According to GGA-PBE, ordered Na0.5Li0.5Ta0.5Nb0.5O3 (space group R3, rhombohedral) (+1.5% equibiaxial strain in (0001)) has an effective mass of electrons of 1.15 m₀.